Simulation summary

Formula	Symmetry	Theory	Result
HfNi₆Ge	P6̄m2	rev-vdW-DF2	N(E) within ~0.2 eV of E_F 0.487 states/eV per atom
HfPd2	I4/mmm	N12	N(E) within ~0.2 eV of E_F 0.616 states/eV per atom; mean Fermi speed 4.103 10⁵ m/s